Simulation summary

Formula	Space group	System	Functional	Result
Sn4SSe2Te	Pmmm	-	PET-OMat-S (machine-learned potential)	volume per atom 28 Å³ per atom
Pt4Se5S3	-	sheet	GGA-PBEsol	calculated E_gap 1.4 eV
Mg2Zn	P-62m, #189	-	GGA-PBE	calculated E_gap 0.0 eV
CdCl2-type nickelous chloride	-	two-dimensional structure, 3 layers thick	PBE+D3(BJ)	E_vac − E_CBM 5.5 eV
HfCr2	P63/mmc	-	r²SCAN	D(E) averaged from about 0.4 eV below to about 0.4 eV above EF 0.751 states/eV per atom
zirconium pentatelluride	Cmcm, #63	-	rev-vdW-DF2	volume per atom 33 Å³ per atom
ZrTaC2	P4/mmm	(110) surface, 6.9 Å film	PW91	workfunction 3.3 eV
Mg2SnSiN4	I-4	neutral Mg-on-Si antisite, 32-atom cell	r²SCAN	net μ_spin per cell 2 Bohr magnetons; largest local spin magnetic moment μ_spin 0.269 Bohr magnetons